Calculated properties

Within r²SCAN, an ordered alloy formed by replacing 1 out of every 8 Ga atoms with Be in GaAs (space group F-43m) (neutral Ga7BeAs8 supercell, space group F-43m, (111)[11-2] shear, all other stress components relaxed) is found to have a min. Be-As distance at max. stress (neighbors defined at zero strain) of 2.24 Å, a maximum Be–As bond length at peak stress (bonds as defined in the unstrained crystal) of 2.45 Å, a min. Ga-As distance at max. stress (neighbors defined at zero strain) of 2.43 Å and a maximum Ga–As bond length at peak stress (bonds as defined in the unstrained crystal) of 2.57 Å.